{"compound": "zinc-blende boron nitride", "system": "oxygen substitutional on nitrogen paired with a boron-site vacancy, charge 0, spin 1, about C3v symmetry, nucleus: B with 4 N at 1.52 to 1.58 Å, 1.52 Å from the atom with the most spin, mean of 6 alike", "method": "PBEsol on HSE06 geometries", "¹¹B Fermi contact term A_iso [MHz]": -5.14, "¹¹B anisotropic hyperfine constant b (A∥ = a + 2b) [MHz]": 1.29, "nuclear quadrupole coupling constant of ¹¹B [MHz]": -0.48, "Voronoi spin population of the atom [electrons]": 0.003}